Simulation summary

Within r2SCAN+U, CrMnMg₁₄O₁₆ (space group Pmmm) is found to have a m_e* (DOS) of 0.69 m_e, an effective density of states in the conduction band at room temperature of 1.4e+19 cm^-3, an energy separation to the next conduction band of the same spin of 0.03 eV, a hole effective mass m_h* of 12 m_e, a valence-band density-of-states effective mass of 10 m_e and an effective density of states at the valence band edge at room temperature of 8.5e+20 cm^-3.

C12H6O2Br4 (space group C2) was studied in r2SCAN+rVV10, where its shear modulus equals 7.7 GPa, its Young modulus equals 19.7 GPa, its Poisson's ratio ν equals 0.28, its mass per unit volume equals 2.59 g/cm3, its modulus of hydrostatic compression equals 13.7 GPa and its universal elastic anisotropy (A_U) equals 3.1.

Pd4Te3Br4 (space group P-1) was studied in r2SCAN+rVV10, where its energy above the hull (EAH) equals 0.0 meV atom⁻¹, its E_coh equals 3.26 eV atom⁻¹, its mass per unit volume equals 6.33 g/cm3 and its spin-orbit-corrected formation energy per atom equals -0.417 eV atom⁻¹.

Ag₃CaCl₆ (space group P-1) was studied in r2SCAN+rVV10, where its electron effective mass equals 9.80 m_e.

MgSrF₄ (space group P2₁/c) was studied in HSE06 hybrid DFT, where its calculated min. direct gap equals 9.01 eV and its calculated electronic band gap E_g with SOC included equals 9.00 eV.

rutile RhO₂ was studied in HSE06 hybrid DFT, where its calculated single-spin-channel band gap equals 1.75 eV.

Within r2SCAN+rVV10, SnCd₂As₄ (space group Pnma) is found to have a centroid of the occupied As 4s PDOS (E_VBM = 0) of -10.92 eV, a 4p orbital population per As atom (occupied states) of 3.8 and a centroid of the occupied As 4p PDOS (E_VBM = 0) of -3.07 eV.

Li₂Cr₂O₇·2H₂O (space group Cc) was studied in r2SCAN shifted to the HSE06 gap, where its n(0) equals 1.83, its ion-clamped dielectric constant equals 3.33, its 589 nm refractive index equals 1.89, its birefringence in the long-wavelength limit equals 0.092, its Δn at 589 nm equals 0.099 and its Abbe no. equals 18.